DFT results

Formula  Space group  Theory  E_form [eV per atom]  observed
Ti8C5  R-3m  r2SCAN  -0.85  -
SrNi5P2  Immm  r2SCAN  -0.57  -
Tl2ZrO3  Pnma  r2SCAN  -2.16  -
Cd3Te2S  Cc  r2SCAN  -0.63  -
orthorhombic CaBi2Ta2O9  -  r2SCAN  -2.61  -
ThTaN3  Pnma  r2SCAN  -1.71  -
CsLaCdSe3  Cmcm  r2SCAN+rVV10  -1.65  -
CaAs2P  P-1  r2SCAN  -0.68  -
Bi4Se3S3  R3m  r2SCAN+rVV10  -0.44  -
rock-salt BaO  -  r2SCAN  -2.76  formation enthalpy -553.5 kJ/mol
Sc5O2  C2/m  PBEsol  -1.75  -
MgZr4O9  C2/m  r2SCAN  -3.57  -
TcSi  P2_13  r2SCAN  -0.52  -
AcNi5Si3  Cmcm  r2SCAN  -0.66  -
Hf2S  P63/mmc  r2SCAN  -1.17  -
HfTiRu2  P4/mmm  r2SCAN  -0.82  -
Fe3Ge  Fm-3m  r2SCAN  -0.01  -
Cu23Ag17  P1  r2SCAN  0.12  -
Sr2YTaO6  P2_1/c  r2SCAN  -3.47  -
La3ThAs4  Cmmm  r2SCAN  -1.80  -
cubic double perovskite Ba2YNbO6  -  r2SCAN  -3.40  -
SrP3  C2/m  r2SCAN+rVV10  -0.80  -
CdZn4S5  P3m1  r2SCAN  -0.93  -
ScZr6N8  Fm-3m  r2SCAN  -1.90  -